First-principles data

Compound  Space group  System  Method  Result
Na₂AuAs  Cmcm  -  HSE06 with spin–orbit coupling  intrinsic charge-carrier density (ni, 600 K) 6.9e+16 cm⁻³; intrinsic charge-carrier density (ni, 900 K) 1.3e+18 cm⁻³
AgAsO2  C2  -  DFT (r2SCAN)  maximum Pockels coefficient r_max 1.13 pm/V; max. electro-optic FOM (n³r) 9.46 pm/V; maximum n³r/ε with ε along the applied field 0.87 pm/V
BiVO4  C2  -  DFT (r2SCAN)  conduction-band Fröhlich electron–phonon coupling constant 3.00; conduction-band polaron binding energy 170 meV; m*_pol (electron) 2.6 m_e; average LO phonon energy 55 meV
Ba2ZrTiS6  R-3m  -  HSE06 with spin–orbit coupling  intrinsic a-axis thermopower at 600 K -139 μV K⁻¹; intrinsic a-axis thermopower at 900 K -85 μV K⁻¹; undoped thermopower at 600 K with ∇T along c -464 μV K⁻¹; undoped thermopower at 900 K with ∇T along c -322 μV K⁻¹
γ-Cu₃SbS₃  -  electrons in the conduction band  HSE06 with spin–orbit coupling  thermopower at 900 K for a doping level of 1e+18 cm⁻³ -719 μV K⁻¹; thermopower at 900 K for a doping level of 1e+19 cm⁻³ -521 μV K⁻¹; thermopower at 900 K for a doping level of 1e+20 cm⁻³ -323 μV K⁻¹; thermopower at 900 K for a doping level of 1e+21 cm⁻³ -134 μV K⁻¹
SmB₂C₂  P4/mbm  -  DFT (r2SCAN)  formation energy -0.53 eV atom⁻¹
Ag₂Mg₃F₈  C2/m  temp. 300 K  DFT (r2SCAN)  κ_lat 2.0 W/m-K; isotopically pure lattice thermal conductivity 2.0 W/m-K; lattice thermal conductivity of a polycrystal with 100 nm grains 1.7 W/m-K; lattice thermal diffusivity (D_lat) 0.74 mm²/s; constant-volume volumetric heat capacity ρc_v 2.62 MJ/(m³ K); Cv-weighted anharmonic phonon linewidth as % of frequency 4.2
CaAg  Cmcm  -  DFT (r2SCAN)  root-mean-square displacement of Ca along one axis at 0 K 0.058 angstrom; root-mean-square displacement of Ag along one axis at 0 K 0.047 angstrom